Simulation summary

periclase (magnesium oxide), Pd incorporated on the Mg sublattice (Pd_{Mg}), charge 0, spin 1, about Oh symmetry, nucleus: Mg with 6 O at 2.04 to 2.11 Å, 4.24 Å from the atom with the most spin, mean of 6 alike
functional: r2SCAN on HSE06 geometries
²⁵Mg nuclear quadrupole coupling constant: -2.54 MHz
spin density integrated over the atom's Voronoi cell: 0.008 electrons

cubic diamond (carbon), B-Mg pair (B_{C}–Mg_{C}), charge +1, spin 1, about C3v symmetry, nucleus: Mg with 1 B at 1.87 Å and 11 C at 1.92 to 2.57 Å, part of the defect, 1.92 Å from the atom with the most spin
functional: r2SCAN on HSE06 geometries
²⁵Mg nuclear quadrupole coupling constant: -0.72 MHz
spin density integrated over the atom's Voronoi cell: 0.110 electrons

bixbyite indium(III) oxide, Ga-Mg pair (Ga_{In}–Mg_{In}), charge 0, spin 1/2, on the In site with 6 O at a mean 2.18 Å and the In site with 6 O at a mean 2.19 Å, about C1 symmetry, nucleus: Mg with 6 O at 2.09 to 2.19 Å, part of the defect, 2.15 Å from the atom with the most spin
functional: PBEsol on HSE06 geometries
remark: a lower, rearranged state exists
²⁵Mg nuclear quadrupole coupling constant: -3.98 MHz
spin density integrated over the atom's Voronoi cell: -0.005 electrons

wurtzite gallium nitride (P6_3mc), Li-Mg pair (Li_{Ga}–Mg_{Ga}), charge -1, spin 1, about Cs symmetry, nucleus: Mg with 4 N at 2.02 to 2.05 Å, part of the defect, 2.04 Å from the atom with the most spin
functional: HSE06
²⁵Mg nuclear quadrupole coupling constant: 5.67 MHz
η_Q: 0.73
spin density integrated over the atom's Voronoi cell: 0.005 electrons
PAW-sphere s spin population of the atom: -0.001 electrons
p-orbital spin population in the atom's PAW sphere: 0.001 electrons
integrated d spin density inside the atomic PAW sphere: 0.002 electrons